DFT results

With HSE06, with the vacuum from r²SCAN+rVV10, we obtain for the (001) surface of Ge4(CO3)Br6·H2O [P21/m] a depth of the HSE06 conduction band edge below the vacuum level at the most stable surface of 3.02 eV.
With HSE06, with the vacuum from r²SCAN+rVV10, we obtain for the (001) surface plane of monoclinic Ge4(CO3)Cl6·H2O [P2_1/m, no. 11] a depth of the HSE06 conduction band edge below the vacuum level at the most stable surface of 2.81 eV.